Simulation summary

PBE0-D3(BJ)//ωB97X-D3(BJ) run on exchange reaction PtHCl(CO)2(g) + SiH4(g) → PtH2(CO)2(g) + SiH3Cl(g) (remark: not checked against measurements) finished: ΔrH(298 K) = -43.1 kJ/mol
r²SCAN-D4//ωB97X-D3(BJ) run on exchange reaction TiH2I2(g) + AlH3(g) → TiH3I(g) + AlH2I(g) (remark: not checked against measurements) finished: ΔrH(298 K) = 52.1 kJ/mol
RPBE//PBE0-D3(BJ) run on gas-phase reaction CH2CCHNH2 → CH2CCNH + H2 (remark: not checked against measurements) finished: ΔrH(298 K) = 104.4 kJ/mol
PW6B95-D3(BJ)//ωB97X-D3(BJ) run on the gas-phase ligand exchange Zr(C2H5)F3 + Zn(C2H5)2 → Zr(C2H5)2F2 + Zn(C2H5)F (remark: not checked against measurements) finished: ΔrH(298 K) = 109.7 kJ/mol
PBE0-D3(BJ)//ωB97X-D3(BJ) run on gas-phase formation of Ga(SiCl3)F2 and SiCl3F from GaF3 and Si2Cl6 by silylation (remark: not checked against measurements) finished: ΔrH(298 K) = -88.9 kJ/mol
CCSD(T)//ωB97X-D3(BJ) run on exchange reaction MoO2Br2(g) + SiCl(CH3)3(g) → MoO2BrCl(g) + SiBr(CH3)3(g) (remark: not checked against measurements) finished: ΔrH(298 K) = 9.6 kJ/mol
r²SCAN-D4//ωB97X-D3(BJ) run on gas-phase formation of Sc(OH)3 and HBr from Sc(OH)2Br and H2O by protonolysis (remark: the same calculation in ωB97M-V missed its lab check on transition metals' reaction enthalpies; a structure keeps a stray imaginary mode) finished: ΔrH(298 K) = 53.5 kJ/mol
PBE0-D3(BJ)//ωB97X-D3(BJ) run on gas-phase formation of SiI2(NH2)2 and H2 from SiHI2NH2 and NH3 by protonolysis finished: ΔrH(298 K) = -60.7 kJ/mol
PBE0-D3(BJ)//ωB97X-D3(BJ) run on exchange reaction GeH4(g) + AlI3(g) → GeH3I(g) + AlHI2(g) (remark: not checked against measurements) finished: ΔrH(298 K) = 63.9 kJ/mol
ωB97M-V//ωB97X-D3(BJ) run on the gas-phase ligand exchange HfH(CH3O)3 + AlH3 → HfH2(CH3O)2 + AlH2(CH3O) (remark: not checked against measurements) finished: ΔrH(298 K) = 44.4 kJ/mol, reaction Gibbs free energy (T = 100 °C, p = 1 bar) = 31.2 kJ/mol, reaction Gibbs free energy (T = 200 °C, p = 1 bar) = 26.5 kJ/mol, reaction Gibbs free energy (T = 300 °C, p = 1 bar) = 21.5 kJ/mol, reaction Gibbs free energy (T = 400 °C, p = 1 bar) = 16.4 kJ/mol
ωB97M-V//ωB97X-D3(BJ) run on the gas-phase insertion GaF3 + SiHCl → Ga(SiHClF)F2 finished: ΔrH(298 K) = -270.4 kJ/mol, reaction Gibbs free energy (T = 100 °C, p = 1 bar) = -215.0 kJ/mol, reaction Gibbs free energy (T = 200 °C, p = 1 bar) = -199.2 kJ/mol, reaction Gibbs free energy (T = 300 °C, p = 1 bar) = -183.5 kJ/mol, reaction Gibbs free energy (T = 400 °C, p = 1 bar) = -167.8 kJ/mol
PBE0-D3(BJ)//ωB97X-D3(BJ) run on the gas-phase ligand exchange Al(C2H5)2Cl + Zn(C2H5)2 → Al(C2H5)3 + Zn(C2H5)Cl (remark: not checked against measurements) finished: ΔrH(298 K) = 11.7 kJ/mol
ωB97M-V//ωB97X-D3(BJ) run on exchange reaction Ga(CH3)3(g) + SiF4(g) → Ga(CH3)2F(g) + SiF3CH3(g) (remark: not checked against measurements) finished: ΔrH(298 K) = -2.7 kJ/mol, reaction Gibbs free energy (T = 100 °C, p = 1 bar) = -10.0 kJ/mol, reaction Gibbs free energy (T = 200 °C, p = 1 bar) = -12.3 kJ/mol, reaction Gibbs free energy (T = 300 °C, p = 1 bar) = -14.7 kJ/mol, reaction Gibbs free energy (T = 400 °C, p = 1 bar) = -17.1 kJ/mol
PW6B95-D3(BJ)//ωB97X-D3(BJ) run on exchange reaction ScBr3(g) + TiCl4(g) → ScBr2Cl(g) + TiBrCl3(g) (remark: not checked against measurements) finished: ΔrH(298 K) = -0.2 kJ/mol
CCSD(T)//ωB97X-D3(BJ) run on the gas-phase protolysis PtF6 + (CH3)2NNH2 → Pt(CH3N(CH3)NH)F5 + HF (remark: the same calculation in ωB97M-V missed its lab check on transition metals' reaction enthalpies; strong spin-orbit coupling is left out) finished: ΔrH(298 K) = -468.1 kJ/mol
ωB97M-V//ωB97X-D3(BJ) run on gas-phase oxidative addition Ru(CH3)Cp(CO) + HBr → RuH(CH3)CpBr(CO) (remark: this method missed its lab check on transition metals' reaction enthalpies; a species has a lower, rearranged form) finished: ΔrH(298 K) = -117.5 kJ/mol, reaction Gibbs free energy (T = 100 °C, p = 1 bar) = -56.1 kJ/mol, reaction Gibbs free energy (T = 200 °C, p = 1 bar) = -39.5 kJ/mol, reaction Gibbs free energy (T = 300 °C, p = 1 bar) = -23.0 kJ/mol, reaction Gibbs free energy (T = 400 °C, p = 1 bar) = -6.4 kJ/mol
PW6B95-D3(BJ)//ωB97X-D3(BJ) run on gas-phase formation of SiI2(OCH3)2 and H2 from SiHI2OCH3 and CH3OH by protonolysis finished: ΔrH(298 K) = -104.2 kJ/mol
r²SCAN-D4//ωB97X-D3(BJ) run on exchange reaction ZnH(C2H5)(g) + SiH4(g) → ZnH2(g) + SiH3CH2CH3(g) (remark: not checked against measurements) finished: ΔrH(298 K) = -20.1 kJ/mol
PBE0-D3(BJ)//ωB97X-D3(BJ) run on the gas-phase abstraction Ti(N(CH3)2)3Cp + OH → Ti(CH3NCH2)(N(CH3)2)2Cp + H2O (remark: the same calculation in ωB97M-V missed its lab check on transition metals' reaction enthalpies) finished: ΔrH(298 K) = -144.1 kJ/mol
r²SCAN-D4//ωB97X-D3(BJ) run on the gas-phase abstraction SnCl2 + GeH3 → SnCl + GeH3Cl finished: ΔrH(298 K) = 0.0 kJ/mol
PBE0-D3(BJ)//ωB97X-D3(BJ) run on gas-phase abstraction Ti(CH3)2Cp2 + CH3 → Ti(CH2)(CH3)Cp2 + CH4 (remark: the same calculation in ωB97M-V missed its lab check on transition metals' reaction enthalpies) finished: ΔrH(298 K) = -36.2 kJ/mol
PBE0-D3(BJ)//ωB97X-D3(BJ) run on gas-phase oxidative addition NbCp(CO)3 + HI → NbHCpI(CO)3 (remark: the same calculation in ωB97M-V missed its lab check on transition metals' reaction enthalpies) finished: ΔrH(298 K) = -189.2 kJ/mol
PW6B95-D3(BJ)//ωB97X-D3(BJ) run on the gas-phase protolysis Co(Me-amd)2 + N2H4 → Co(Me-amd)(NH2NH) + HMe-amd, HMe-amd: N,N'-dimethylacetamidine, Me-amd: N,N'-dimethylacetamidinate (remark: the same calculation in ωB97M-V missed its lab check on transition metals' reaction enthalpies; a ground state's spin is unsure) finished: ΔrH(298 K) = 75.5 kJ/mol
PW6B95-D3(BJ)//ωB97X-D3(BJ) run on gas-phase formation of Ni(OH)2 and HCl from Ni(OH)Cl and H2O by protonolysis (remark: the same calculation in ωB97M-V missed its lab check on transition metals' reaction enthalpies) finished: ΔrH(298 K) = 74.7 kJ/mol